Computed values

We ran derived from displacements and Berry phases for the dielectric response (r2SCAN) on Sr4V4O11 (space group C2) and found that its lowest polar phonon frequency is 79 cm-1.
When rock-salt ThC is calculated with r2SCAN, the bulk modulus B is 139 GPa. When ThC (Fm-3m) is measured, the bulk modulus is 109 GPa.
When Hf3InC (space group Pm-3m, no. 221) is calculated with r2SCAN, the volume per atom is 18.2 A^3/atom.
When Gd3YO6 (space group Ia-3, no. 206) is calculated with r2SCAN, quasi-harmonic to first order, the average linear CTE at 300 K (r2SCAN) is 6.7 ×10⁻⁶ K⁻¹, the average linear thermal expansion coefficient from 300 to 1000 K calculated with r2SCAN is 7.7 ×10⁻⁶ K⁻¹, the average Grüneisen parameter at 300 K (r2SCAN) is 1.27 and the αV BT (300 K, r²SCAN) is 2.80 MPa/K.